DFT-r2SCAN predicts that V8Cr (I4/mmm) has a formation enthalpy of 0.01 eV per atom.

r²SCAN+rVV10 predicts that C15H22O2 (P21) has an electron effective mass m_n* (density of states) of 8.9 m₀, an effective conduction band density of states (300 K) of 6.7e+20 cm^-3, an energy of the next conduction band above the lowest one of 0.16 eV, an effective hole mass of 14 m₀, a DOS effective mass m*_DOS (holes) of 16 m₀ and a VB effective density of states at room temperature of 1.6e+21 cm^-3.